1. zinc-blende BP (space group F-43m), La on B's site, neutral, La relaxed off the site: r2SCAN meta-GGA distance of the lanthanum atom from its nominal lattice position 0.72 Å
2. cubic C (carbon) (space group Fd-3m, cubic), lanthanum at a substitutional site, in the q = +1 charge state: r2SCAN meta-GGA distance of the lanthanum atom from its nominal lattice position 0.33 Å
3. 3C-carborundum (space group F-43m, cubic), lanthanum substitutional on silicon, in the q = -1 charge state: r2SCAN meta-GGA distance of the lanthanum atom from its nominal lattice position 0.00 Å
4. monoclinic HfO2 (space group P21/c), La on Hf's site, charge -1: r2SCAN meta-GGA distance of the lanthanum atom from its nominal lattice position 0.11 Å